Simulation summary

La$_3$BiSe$_2$ (space group P$\bar{3}$m1, trigonal) (under 0.5 GPa) was studied in LAK, where its mean density of states in a window of roughly ±0.2 eV centred on E$_F$ equals 0.464 states/eV per atom. Hf2MoCo6Al3 (space group P4/mmm) (on the lattice of Ti2MoCo6Al3) was studied in mBEEF, where its calculated electronic band gap equals 0.00 eV. Pd$_4$ZnAg$_2$ (space group Immm, orthorhombic) (with the lattice vectors of Pd$_4$Ag$_2$Hg) was studied in PBEsol, where its mean density of states in a window of roughly ±0.2 eV centred on E$_F$ equals 0.633 states/eV per atom. Mg4Zn3O7 (space group R-3m) (at 8 GPa) was studied in PBEsol, where its V/N equals 9.1 Å^3/atom. Within LDA, Mg$_6$CuGa (space group Amm2, orthorhombic) (under +1.5% shear between [100] and [010]) (remark: doubtful: the k-mesh, or the interpolation on it, may be too coarse) is found to have a mean density of states in a window of roughly ±0.2 eV centred on E$_F$ of 0.286 states/eV per atom. Within HSE06, Ca$_6$SbP$_5$ (space group P31m, trigonal) is found to have a calculated electronic band gap of 0.79 eV. Within evGW@r²SCAN, WCl6 (space group P-31m) is found to have a calculated min. direct gap of 4.006 eV. NiPdIn$_2$ (space group Pmm2, orthorhombic) was studied in HSE06, where its mean density of states in a window of roughly ±0.4 eV centred on E$_F$ equals 0.287 states/eV per atom.